## Cd4Mn6TeS3Se6 (Pm)
PBEsol results
theoretical band gap: 0.0 eV

## In2S2Te (R3m), uniaxial ε_[0001] = -2.25%, ε⊥ = 0
HLE17 results
theoretical band gap: 0.0 eV

## TaPt3 (Fm-3m), constrained to the TaCu3 lattice
HISS results
theoretical band gap: 0.0 eV

## BaHfP2 (P4/nmm)
SOGGA results
theoretical band gap: 0.0 eV

## CaNb2S6 (C2/m)
N12-SX results
theoretical band gap: 1.8 eV

## La7YO12 (Pm), -1.6% equibiaxial strain in (001)
HSE06 results
theoretical band gap: 3.7 eV

## 3R-indium monoselenide
evGW0@r2SCAN results
theoretical band gap: 1.4 eV
measured: band gap = 1.32 eV (rhombohedral, indirect)

## C10HgMn2O10 (P-1)
r2SCAN+rVV10 results
theoretical band gap: 3.1 eV